Calculated properties

With RPBE-D3//r²SCAN+rVV10, we obtain for hexafluorobutadiene adsorbed on bare α-quartz SiO2(0001), closed by siloxane bridges (coverage 0.70 per nm², intact) (remark: not checked against measurements) an electronic adsorption energy ΔE_ads, exothermic negative of -0.28 eV.